DFT results

a mean-field microkinetic model on optB88-vdW//rev-vdW-DF2 (worse than guessing on published processes) gives thermal ALD Ru on Ru(0001), pulse sequence Ru(CO)<sub>5</sub> → NH<sub>3</sub> → H<sub>2</sub> (doses: 10 Pa for 2 s then 100 Pa for 10 s then 100 Pa for 10 s, with 5 s purges) (remark: this model missed its lab check; the model has no sink for the precursor's carbon, so any that stays limits growth; unlimited, CVD-like growth from an endless supply of gas) a net Ru growth per cycle (400 °C) of 130000 atoms/nm².